Computed values

Formula & Symmetry & Case & Method & Result \\
\hline
TaNb3C2 & Pmn21 & (100) surface, 9.2 Å film & r2SCAN meta-GGA & surface energy 3.3 J/m² \\
W6V5Ti & Immm, no. 71 & - & DFT (PBEsol) & lowest optical phonon at the zone centre (negative if imaginary) 119.8 cm⁻¹ \\